Computed values

AlN, complex of aluminum-site boron and aluminum-site calcium, charge +1, spin 1, about C1 symmetry, nucleus: Al with 4 N at 1.83 to 1.91 Å, 1.91 Å from the atom with the most spin | HSE | ²⁷Al C_Q 6.62 MHz | asymmetry parameter η 0.17 | atomic spin population (Voronoi partitioning) -0.001 electrons | integrated s spin density inside the atomic PAW sphere -0.003 electrons | net p-electron spin within the atom's projector augmented-wave sphere -0.005 electrons | d contribution to the site's PAW-sphere spin magnetisation 0.004 electrons